formula	space group	case	functional	result
TaWS2Se2	P3m1	neutral Ta vacancy, 24-atom cell	DFT-r2SCAN	DOS within ~0.4 eV of E_F 0.234 states/eV per atom
YB6	Pm-3m	neutral B interstitial, 28-atom cell	DFT (LDA)	DOS within ~0.4 eV of E_F 0.102 states/eV per atom
TiTa2Nb2N5	C2/m	O substitutional on N (next to 2 Nb, 3 Ta and 1 Ti), 20% O	DFT-PBEsol	DOS within ~0.4 eV of E_F 0.354 states/eV per atom
MnWCoNi	Fmmm	-	DFT-PBEsol	DOS within ~0.4 eV of E_F 1.105 states/eV per atom
AuSn4	C2/c	-	DFT (LDA)	DOS within ~0.4 eV of E_F 0.412 states/eV per atom
1T-TiSe2	P-3m1	-	MS2	DOS within ~0.4 eV of E_F 0.234 states/eV per atom
Zr2Ti3	Cm	neutral Zr vacancy (next to 6 Ti and 6 Zr), 30-atom cell	r2SCAN+rVV10	DOS within ~0.4 eV of E_F 1.178 states/eV per atom
hexagonal close-packed zirconium(10-10) surface	-	5.5 Å film	DFT-r2SCAN	DOS within ~0.4 eV of E_F 1.667 states/eV per atom
ordered Hf0.25Zr0.75	P63/mmc	Na substitutional on Zr, 16.7% Na	DFT (LDA)	DOS within ~0.4 eV of E_F 1.104 states/eV per atom
BaPbV2Se6	P-6m2	-	PW91	DOS within ~0.4 eV of E_F 0.696 states/eV per atom; electron spin polarization in an energy window around E_F 59.27 %; maximum atom-resolved spin moment 0.928 Bohr magnetons
eta2-AlCu	-	In substitutional on Al (next to 5 Al and 6 Cu), 1 in 15	DFT-PBEsol	DOS within ~0.4 eV of E_F 0.199 states/eV per atom
C11b tungsten disilicide	-	neutral N interstitial defect, 27-atom cell	DFT-PBEsol	DOS within ~0.4 eV of E_F 0.154 states/eV per atom
MnGa2S4 (manganese thiogallate)	-	Cu substitutional on Mn in a sheet, 1 in 4	DFT-PBE	DOS within ~0.4 eV of E_F 0.292 states/eV per atom; electron spin polarization in an energy window around E_F 34.12 %; net spin magnetization integrated over the cell 12.85 Bohr magnetons; maximum atom-resolved spin moment 3.718 Bohr magnetons
Sc5N4P	R-3m	S substitutional on N (site 1 of 2), 1 in 16	r2SCAN+D3(BJ)-ATM	DOS within ~0.4 eV of E_F 0.153 states/eV per atom
SrCu2Sb2	P4/nmm	-	DFT (LDA)	DOS within ~0.4 eV of E_F 0.298 states/eV per atom
PbSi2Ge3	I-4m2	-	DFT-PBE	DOS within ~0.4 eV of E_F 0.093 states/eV per atom
RuCuAl4	P4/mmm	Pt substituting for Cu, 25% Pt	DFT-PBE	DOS within ~0.4 eV of E_F 0.367 states/eV per atom
Mg3Cd4	C2/m	-	optB86b-vdW	DOS within ~0.4 eV of E_F 0.363 states/eV per atom
hexagonal niobium diboride	-	neutral native B interstitial, 24-atom cell	DFT-r2SCAN	DOS within ~0.4 eV of E_F 0.282 states/eV per atom
delta-molybdenum mononitride	P63mc	-	revPBE	DOS within ~0.4 eV of E_F 0.403 states/eV per atom
cubic Laves phase Be2Cu	-	Zn substitutional on Cu, 1 in 8	revPBE	DOS within ~0.4 eV of E_F 0.169 states/eV per atom
PtNiSi2	Pm	-	DFT-PBEsol	DOS within ~0.4 eV of E_F 0.276 states/eV per atom
TaMo2B6	P6/mmm	neutral Ta vacancy defect, 36-atom cell	DFT-PBEsol	DOS within ~0.4 eV of E_F 0.386 states/eV per atom
Nb2TiMoN4	P-3m1	W substituting for Ti, 1 in 4	DFT-r2SCAN	DOS within ~0.4 eV of E_F 0.392 states/eV per atom